HSE gives iridium at the indium position (Ir<sub>In</sub>) in bixbyite In<sub>2</sub>O<sub>3</sub> [Ia-3, #206] (charge +3, spin 3/2, on the In site with 6 O at a mean 2.18 Å, about S6 symmetry, nucleus: In with 6 O at 2.16 to 2.24 Å, 5.08 Å from the atom with the most spin, mean of 6 alike) (remark: the isotropic part lacks core polarization) an isotropic hyperfine coupling constant a<sub>iso</sub> for ¹¹⁵In of -3.96 MHz and a ¹¹⁵In dipolar hyperfine coupling T (A∥ = A<sub>iso</sub> + 2T) of 0.10 MHz.